Calculations on substitutional Mo on the Al site near the interface of amorphous Al2O3 on monolayer MoS2 (5.0 Å into the amorphous Al2O3 from interface 1, at a site bonded to 4 O) with HSE06+D3(BJ) (remark: one site in one model; one charge is only metastable; the glass itself may hold the carrier; includes a wider rearrangement of the stack; not converged with the cell's size; this method missed its lab check) yield a (+3/+2) charge transition level above the VBM of monolayer MoS2 of -0.07 eV, a (+3/+2) defect level below E_C of 1L MoS2 of 2.19 eV, a +3/+2 trap level above the valence band edge of amorphous Al2O3 of 0.70 eV and an E_C − E_t (+3/+2, a-Al2O3) of 4.74 eV.